Q: What does r2SCAN+rVV10 give for amorphous C0.58H0.28Si0.14 (density 1.901 g/cm³) (remark: a learned potential made the glass; this method failed its lab check; its conductivities tend to be low)?
A: The kAF (T = 600 K) is 1.16 W/m-K.